At the r²SCAN+rVV10 level, a vacuum-separated Hf0.5Zr0.5O2 (101) slab containing 6 cation planes and constructed from the tetragonal structure (space group P42/nmc) (indexed on a 3.6 × 3.6 × 5.2 Å cell, Hf and Zr in alternate planes, bare, doped with 1 N for O and 1 F for O per 45 Å² cell, dopants in the middle layers) (remark: not checked against measurements; the doped film is only metastable) shows a smallest N-to-F distance r_min of 4.31 Å and an avg. bond-vector change (far from dopants) of 0.07 Å.